Within r2SCAN, Mo at the Σ11 STGB (boundary plane (113), tilt axis [1-10]) in fcc Rh (substitutional (Rh replaced), solute loading 8.35 atoms per nm²) (remark: the solute's site lies off the boundary plane) is found to have a nearest-neighbor Mo-Rh distance (shortest) of 2.49 Å, a minimum Mo-Mo internuclear distance of 2.69 Å, a Mo solute Bader net charge of 0.86 e and an extra boundary-normal displacement of the grains compared with the clean boundary (positive = expansion) of 0.05 Å.